Computed values

compound, symmetry, system, experiment, method, result
hexagonal WNiP, P-62m, -, -, GGA-PBEsol, mass density 12.55 g/cc; ΔE vs. competing phases 2 meV atom⁻¹; DOS(E_F) 0.78 per eV per atom
tetragonal LaCu4O4, P4/mmm, spin polarization neglected, -, r2SCAN+rVV10, mass density 5.79 g/cc; E_coh per atom 4.99 eV/atom; DOS(E_F) 0.352 per eV per atom
NiIrO4, Cmmm, -, -, r²SCAN, mass density 8.59 g/cc; ΔE vs. competing phases 3 meV atom⁻¹; E_coh per atom 4.82 eV/atom; DOS(E_F) 0.26 per eV per atom
monoclinic NaLiTi2H2F12, C2/c, -, -, r²SCAN, mass density 2.44 g/cc; ΔE vs. competing phases 19 meV atom⁻¹; E_coh per atom 4.63 eV/atom
triclinic BaSiBi, P1, -, -, r²SCAN, mass density 5.60 g/cc; ΔE vs. competing phases 119 meV atom⁻¹; E_coh per atom 3.61 eV/atom; DOS(E_F) 0.08 per eV per atom
Ti2O3, Immm, -, "Ti2O3 (R-3c): density = 4.486 g/cm³ (298 K), cohesive energy = 6.666 eV per atom", r²SCAN, mass density 4.55 g/cc; ΔE vs. competing phases -18 meV atom⁻¹; E_coh per atom 6.73 eV/atom; DOS(E_F) 0.49 per eV per atom
trigonal InZrN, P3m1, -, -, r²SCAN, mass density 7.27 g/cc; ΔE vs. competing phases 161 meV atom⁻¹; E_coh per atom 5.43 eV/atom; DOS(E_F) 0.26 per eV per atom
monoclinic SrCoSc2S6, Cm, -, -, r²SCAN, mass density 3.63 g/cc; ΔE vs. competing phases 76 meV atom⁻¹; E_coh per atom 4.91 eV/atom; DOS(E_F) 0.06 per eV per atom